Simulation summary

crystal  symmetry  system  theory  remark  result
2H-MoS$_{2}$  P6$_{3}$/mmc  pair made of selenium on the sulfur site and chlorine on the sulfur site (Se$_{S}$–Cl$_{S}$), 2H polytype, at the measured lattice, charge +1, atom: Cl with 3 Mo at 2.46 Å, part of the defect  HSE06 ΔSCF on r²SCAN geometries  such values missed their lab check, which had only other elements  ΔE$_{B}$(Cl 2p) relative to Cl_S (q = +1) 0.04 eV
4H-CSi  -  pair made of chlorine on the carbon site and arsenic on the silicon site (Cl$_{C}$–As$_{Si}$), 4H polytype, charge 0, on the Si site with 4 C at 1.89 to 1.90 Å and the C site with 4 Si at 1.88 to 1.90 Å, atom: Cl with 3 Si at 2.18 to 2.60 Å and 1 As at 2.76 Å, part of the defect  PBEsol ΔSCF on r²SCAN geometries  such values missed their lab check, which had only other elements  ΔE$_{B}$(Cl 2p) relative to Cl_C (q = +3) -2.11 eV